Calculated properties

| formula | space group | case | functional | remark | result |
|---|---|---|---|---|---|
| CH₃CH₂OH* dissociation to CH₃CH₂O* and H* on the Mo(110) surface with 2.3 preadsorbed EtCp ligands per nm² | - | cell cross-section 1.75 nm^2 | r2SCAN+rVV10//rev-vdW-DF2 | the same calculation in rev-vdW-DF2 missed its lab check on clean surfaces' barriers; any barrier to entering the layer is left out | apparent activation energy relative to the gas-phase reactant -0.38 eV |
| β-Si₃N₄ | P6₃/m | substitutional Nb on the Si site, charge 0, spin 1/2, about Cs symmetry, nucleus: N with 2 Si at 1.69 to 1.70 Å and 1 Nb at 1.95 Å, 1.95 Å from the atom with the most spin | DD-PBE0 on HSE06 geometries | - | a_iso(¹⁴N) -4.62 MHz; dipolar hyperfine coupling T of ¹⁴N (A∥ = A_iso + 2T) 1.24 MHz; quadrupolar coupling constant C_Q for nitrogen-14 0.99 MHz; net unpaired spin inside the atomic Voronoi polyhedron 0.029 electrons |